compound & space group & functional & remark & energy of mixing from Ca3Ag3PSb2 and Ca3Au3PSb2 in the P-62m structure [meV/atom] \\
\hline
Ca3Ag2AuPSb2 & Amm2 & PET-OMat-S (machine-learned potential) & doubtful: the cell and its end members may not have kept one structure & 0.532 \\
Ca$_{3}$AgAu$_{2}$PSb$_{2}$ & No. 38 & r²SCAN & doubtful: the cell and its end members may not have kept one structure & -1.793 \\